First-principles data

At the HSE06 ΔSCF on r²SCAN+rVV10 geometries level, a C atom (in C4H10AlO; bonded to H, O and 2 C) of the adsorbed product of the step O-H* + AlMe2(OiPr) → O-AlMe(OiPr)* + CH4 on a-HfO₂ functionalized with OH at 6.7 groups/nm² (coverage 0.84 × 10¹⁴ cm⁻²) (remark: its lab check passed, but had no case like this; one small patch, and a learned potential made the glass; the product may have lower forms) shows a C 1s core ionization energy (relative to the vacuum level of the surface with no adsorbate, calibrated using one experimental peak) of 291.17 eV.

At the RPBE ΔSCF on r²SCAN+rVV10 geometries level, a C atom (bonded to 3 H and N; one of 4 alike) of intact adsorbed SiH2(NMe2)2 on bare Cu(111) slab (coverage 1.14 × 10¹⁴ cm⁻²) (remark: its lab check passed, but had no case like this; the hole is probably overscreened in this small cell) shows a BE(C 1s) relative to the Fermi edge with single-line experimental calibration of 285.97 eV.

According to HSE06 ΔSCF on r²SCAN+rVV10 geometries, a C atom (in C4H13N2O3Si; bonded to 3 H and N; one of 3 alike) of the adsorbed product of the step O-SiH(NMe2)2* + O3 → O-SiH(NMe2)(NMeCH2-OOOH)* (earlier: SiH(NMe2)3 binds at O-H and loses NMe2 as HNMe2) on α-cristobalite SiO2(101) with 4.9 single silanols per nm² (coverage 0.61 per nm²) (remark: its lab check passed, but had no case like this; the product may have lower forms) has a C 1s core ionization energy (relative to the vacuum level of the surface with no adsorbate, calibrated using one experimental peak) of 291.42 eV.

At the r²SCAN ΔSCF on r²SCAN+rVV10 geometries level, a C atom (in a molecule with no bond to the surface; bonded to 3 H and C; one of 2 alike) of intact adsorbed Ru(EtCp)2 on amorphous Si₃N₄ (NH₂: 4.3 nm⁻², NH: 4.3 nm⁻²) (coverage 0.86 × 10¹⁴ cm⁻²) (remark: its lab check passed, but had no case like this; one small patch, and a learned potential made the glass; the surface is metastable, as it has a lower form) shows a C 1s core ionization energy (relative to the vacuum level of the surface with no adsorbate, calibrated using one experimental peak) of 289.14 eV.